Crystal & System & Functional & Remark & Isotropic ¹⁷O hyperfine coupling [MHz] & Principal ¹⁷O hyperfine value (smallest in size) [MHz] & Principal ¹⁷O hyperfine value (middle in size) [MHz] & Principal ¹⁷O hyperfine value (largest in size) [MHz] \\
\hline
Ga$_2$O$_3$ (amorphous) & O atom (neighbours Ga at 1.82 Å (which has 3 O), Ga at 1.88 Å (4 O), Ga at 2.09 Å (6 O); 3.05 Å from the defect) at interstitial H (charge 0; as a hydroxyl; nearest metals Ga at 2.1 Å, Ga at 2.4 Å, Ga at 2.6 Å, Ga at 2.9 Å and Ga at 3.4 Å) & LAK on r2SCAN geometries & not checked against measurements; a learned potential made the glass; this form is never the stable one in HSE06 & -72.0 & -57.0 & -57.0 & -102 \\
amorphous indium-gallium oxide (1:2 In:Ga) & O atom (neighbours Ga at 1.94 Å (which has 5 O), In at 2.20 Å (5 O), In at 2.23 Å (6 O); H at 1.81 Å; 1.81 Å from the defect) with the most spin in its sphere at an O vacancy holding two H (charge +1; as two H on metals; the missing O was bonded to 1 In and 2 Ga; nearest metals Ga at 1.8 Å, In at 2.4 Å, In at 3.1 Å, Ga at 3.3 Å and Ga at 3.4 Å) & LAK on r2SCAN geometries & a learned potential made the glass; this form is never the stable one in HSE06 & -125 & -59.0 & -61.0 & -255 \\
amorphous In-Ga-Zn-O (In:Ga:Zn = 1:2:1) & O atom (neighbours Ga at 1.84 Å (which has 4 O), Ga at 1.89 Å (3 O), Zn at 2.02 Å (4 O); 2.66 Å from the defect) at an O vacancy (charge +1; the missing O was bonded to 1 In and 2 Ga; nearest metals Ga at 1.6 Å, Ga at 2.8 Å, In at 2.8 Å, In at 2.9 Å and Zn at 3.2 Å) & r2SCAN & not checked against measurements; a learned potential made the glass; this form is never the stable one in HSE06 & -67.5 & -55.2 & -55.6 & -91.6 \\
amorphous indium-gallium oxide (1:1 In:Ga) & O atom (neighbours Ga at 1.84 Å (which has 3 O), Ga at 1.88 Å (4 O), In at 2.10 Å (5 O); 3.09 Å from the defect) at an O vacancy (charge +1; the missing O was bonded to 3 Ga; nearest metals Ga at 1.8 Å, Ga at 2.5 Å, Ga at 2.7 Å, In at 3.0 Å and Ga at 3.3 Å) & LAK on r2SCAN geometries & not checked against measurements; a learned potential made the glass; it may ionize in a larger cell; this form is never the stable one in HSE06 & -85.0 & -78.0 & -78.0 & -99.0 \\
amorphous In-Ga-Zn-O (In:Ga:Zn = 5:1:3) & O atom (neighbours In at 2.11 Å (which has 5 O), In at 2.14 Å (6 O), In at 2.15 Å (4 O), In at 2.17 Å (5 O); 2.64 Å from the defect) at an O vacancy (charge +1; the missing O was bonded to 4 In; nearest metals In at 2.0 Å, In at 2.4 Å, In at 2.6 Å, In at 2.6 Å and Zn at 3.3 Å) & r2SCAN & not checked against measurements; a learned potential made the glass; it may ionize in a larger cell & -84.0 & -75.0 & -75.0 & -103 \\
amorphous In-Ga-Zn-O (In:Ga:Zn = 3:2:1) & O atom (neighbours Ga at 1.82 Å (which has 3 O), In at 2.12 Å (5 O), In at 2.24 Å (6 O); 2.9 Å from the defect) at an O vacancy (charge +1; the missing O was bonded to 1 In and 2 Ga; nearest metals Ga at 1.8 Å, Ga at 2.1 Å, In at 2.6 Å, Ga at 3.3 Å and Zn at 3.6 Å) & LAK on r2SCAN geometries & not checked against measurements; a learned potential made the glass; it may ionize in a larger cell; this form is never the stable one in HSE06 & -57.4 & -45.5 & -46.4 & -80.2 \\
amorphous indium-zinc oxide (5:1 In:Zn) & O atom (neighbours In at 2.14 Å (which has 5 O), In at 2.23 Å (6 O), In at 2.27 Å (6 O), In at 2.34 Å (4 O); 4.75 Å from the defect) at an O vacancy holding one H (charge 0; as H on metal; the missing O was bonded to 3 In and 1 Zn; nearest metals Zn at 2.1 Å, In at 2.1 Å, In at 2.2 Å, In at 2.4 Å and In at 3.4 Å) & HSE06 on r2SCAN geometries & not checked against measurements; a learned potential made the glass; it may ionize in a larger cell; this form is never the stable one in HSE06 & -59.6 & -49.3 & -49.8 & -79.8 \\
amorphous Ga-Zn oxide (Ga:Zn = 1:1) & O atom (neighbours Ga at 1.86 Å (which has 3 O), Ga at 1.88 Å (4 O), Zn at 1.95 Å (4 O); 3.01 Å from the defect) at an O vacancy (charge +1; the missing O was bonded to 1 Ga and 2 Zn; nearest metals Ga at 1.6 Å, Zn at 1.8 Å, Zn at 2.3 Å, Ga at 3.1 Å and Ga at 3.5 Å) & HSE06 on r2SCAN geometries & not checked against measurements; a learned potential made the glass; this form is never the stable one in HSE06 & -35.3 & -17.5 & -17.8 & -70.5 \\
low-density a-InGaZnO$_4$ (ρ = 4.75 g/cm³) & O atom (neighbours Zn at 1.99 Å (which has 4 O), Zn at 2.12 Å (4 O), In at 2.13 Å (3 O), In at 2.19 Å (5 O); 2.62 Å from the defect) at an O vacancy (charge +1; the missing O was bonded to 3 In and 1 Ga; nearest metals In at 2.3 Å, Ga at 2.3 Å, In at 2.4 Å, In at 2.5 Å and In at 3.6 Å) & r2SCAN & not checked against measurements; a learned potential made the glass; this form is never the stable one in HSE06 & -36.7 & -26.7 & -26.8 & -56.5 \\
amorphous indium-zinc oxide (1:2 In:Zn) & O atom (neighbours Zn at 2.00 Å (which has 4 O), Zn at 2.04 Å (5 O), In at 2.10 Å (4 O), In at 2.24 Å (6 O); H at 2.29 Å; 2.29 Å from the defect) at an O vacancy holding two H (charge +1; as two H on metals; the missing O was bonded to 2 In and 2 Zn; nearest metals Zn at 1.9 Å, In at 2.1 Å, In at 2.3 Å, Zn at 3.0 Å and Zn at 3.4 Å) & LAK on r2SCAN geometries & a learned potential made the glass; this form is never the stable one in HSE06 & -43.7 & -24.5 & -25.0 & -81.5 \\
amorphous In-Ga-Zn-O (In:Ga:Zn = 2:1:3) & O atom (neighbours Ga at 1.81 Å (which has 4 O), Zn at 2.03 Å (4 O), In at 2.13 Å (4 O), Zn at 2.37 Å (4 O); 3.45 Å from the defect) at an O vacancy (charge +1; the missing O was bonded to 2 In and 1 Zn; nearest metals In at 2.1 Å, In at 2.3 Å, Zn at 2.3 Å, In at 3.0 Å and In at 3.2 Å) & r2SCAN & not checked against measurements; a learned potential made the glass; this form is never the stable one in HSE06 & -47.2 & -38.1 & -38.1 & -65.6 \\
amorphous indium-zinc oxide (2:1 In:Zn) & O atom (neighbours In at 2.12 Å (which has 5 O), In at 2.16 Å (5 O), In at 2.20 Å (4 O), In at 2.30 Å (6 O); 2.41 Å from the defect) at an O vacancy (charge +1; the missing O was bonded to 3 In and 1 Zn; nearest metals In at 1.8 Å, In at 2.2 Å, Zn at 2.2 Å, In at 2.8 Å and In at 3.6 Å) & r2SCAN & not checked against measurements; a learned potential made the glass; it may ionize in a larger cell; this form is never the stable one in HSE06 & -65.3 & -57.0 & -57.1 & -81.7 \\